Calculated properties

With PBE+rVV10L, we obtain for AlInPAs(11-20) surface (space group R3m, No. 160) (4.0 Å thick film) (remark: doubtful: it includes the strain energy of another functional's geometry) a surface energy per unit area of 0.58 J/m².
Calculations on delta-TiH$_2$(111) surface (space group Fm-3m, No. 225) (7.7 Å thick film) with r2SCAN (remark: doubtful: it includes the strain energy of another functional's geometry) yield a surface energy per unit area of 1.36 J/m².